DFT results

VCo [Pm-3m, #221], on the lattice of VRu | r2SCAN | density of states within about 0.2 eV of the Fermi level: 0.501 states/eV per atom | mean Fermi velocity: 2.711 10⁵ m/s | spin polarisation near the Fermi level: 73.08 % | largest spin moment on one atom: 1.677 μB
TiNbRh4Al2 [Pmm2, #25], on the lattice of TiNbCo4Al2 | PBEsol (remark: doubtful: the average over energy may be far from the value at the Fermi level itself, and can even change the other way) | density of states within about 0.2 eV of the Fermi level: 0.630 states/eV per atom
AuPd2In [P4/mmm] | PBEsol | density of states within about 0.2 eV of the Fermi level: 0.186 states/eV per atom | mean Fermi velocity: 6.379 10⁵ m/s | shear modulus (Hill average): 63.24 GPa | Young's modulus (Hill average): 168.5 GPa | elastic constant C11: 230.6 GPa | elastic constant C12: 126.7 GPa
TaZrCrMo3 [R3m, #160] | r2SCAN (remark: doubtful: the average over energy may be far from the value at the Fermi level itself, and can even change the other way) | density of states within about 0.2 eV of the Fermi level: 0.583 states/eV per atom
NaCa3Zn2 [P4mm] | PBEsol | density of states within about 0.2 eV of the Fermi level: 0.727 states/eV per atom
Sb2Al3P5 [I-4m2, #119], at 3 GPa | HSE06 | density of states within about 0.2 eV of the Fermi level: 0.111 states/eV per atom
HfTiAl2 [P4/mmm, #123], +4.5% shear strain between [001] and [110] | r2SCAN+SOC | density of states within about 0.2 eV of the Fermi level: 0.728 states/eV per atom | mean Fermi velocity: 4.432 10⁵ m/s | energy relative to the unstrained cell: 12.81 meV/atom | shear stress: 5.228 GPa
SrCuGe3 [I4mm, #107] | LDA | density of states within about 0.2 eV of the Fermi level: 0.226 states/eV per atom
Co2Fe3 [C2/m], +2.4% biaxial strain in the (001) plane | r2SCAN | density of states within about 0.2 eV of the Fermi level: 0.441 states/eV per atom | spin polarisation near the Fermi level: -39.57 % | largest spin moment on one atom: 2.896 μB | energy relative to the unstrained cell: 16.53 meV/atom | mean in-plane stress, positive in tension: 9.204 GPa
TaRuCoZn [F-43m, #216] | LDA | density of states within about 0.2 eV of the Fermi level: 0.164 states/eV per atom | mean Fermi velocity: 3.797 10⁵ m/s
BaCuAgSnGe [C2, #5], on the lattice of BaAuAgSnGe | HSE06 | density of states within about 0.2 eV of the Fermi level: 0.329 states/eV per atom
PdCu4Sb [F-43m, #216] | LDA | density of states within about 0.2 eV of the Fermi level: 0.401 states/eV per atom